DFT results

Q: What does HSE06-D3(BJ)//r2SCAN+rVV10 give for the etch step (*O)(*Si)(*SiF)SiF + HF(g) → (*O)(*SiF)SiF2 + *SiH (HF breaking the Si-Si back bond; O inserted in one of its back bonds) on Si(100)-(2×1):F with one F per dimer atom (1.18 nm² surface cell) (remark: its k-points omit Γ, so the gap may be too wide)?
A: The calculated initial thin-slab band gap including surface states is 2.10 eV, the HOMO level of the slab before the etch step (E_vac = 0) is -7.22 eV, the energy of the lowest unoccupied state of the initial slab, referenced to vacuum is -5.11 eV, the calculated HOMO–LUMO gap of the thin slab at the transition state, including surface states is 2.01 eV and the calculated thin-slab band gap including surface states with the products adsorbed is 2.13 eV.

Task: estimate the HSE06-D3(BJ)//r2SCAN+rVV10 result for the etch step (*N)3Si(OH) + H2O(g) → (*N)2Si(OH)2 + *NH (H2O breaking the Si-N back bond) on NH2/NH-terminated β-Si3N4(10-10) (4.5 NH2/nm², 4.5 NH/nm²) (1.32 nm² surface cell).
Answer: calculated initial thin-slab band gap including surface states 4.79 eV, HOMO level of the slab before the etch step (E_vac = 0) -5.65 eV and energy of the lowest unoccupied state of the initial slab, referenced to vacuum -0.87 eV